DFT results

crystal  space group  system  functional  density of states within about 0.4 eV of the Fermi energy [states/eV per atom]
Au2Cu2Sn  P4/mbm  neutral Sn vacancy, 30-atom cell  DFT-PBEsol  0.292
NiAs-type CoSb  -  point defect Sn_Sb, 1 in 16  r2SCAN+SOC  0.675